| Compound | Case | Theory | Dipole moment [D] |
|---|---|---|---|
| gaseous Hf(NH2)F3 | - | ωB97X-D3(BJ) | 2.46 |
| gaseous As(iPr)3 | name: triisopropylarsine | ωB97M-V without VV10//ωB97X-D3(BJ) | 1.10 |
| gaseous Ga(C2H5)Cl2 | - | ωB97X-D3(BJ) | 3.03 |
| gaseous Ti(CH3O)4 | - | ωB97X-D3(BJ) | 0.03 |
| gaseous Ge(OH)4 | - | ωB97X-D3(BJ) | 0.02 |
| gaseous RhH(EtCp)(OH) | - | ωB97X-D3(BJ) | 3.63 |
| gaseous GeH3CH2CHCH2 | - | ωB97X-D3(BJ) | 0.48 |
| gaseous Ta(NH2)F4 | - | ωB97X-D3(BJ) | 2.53 |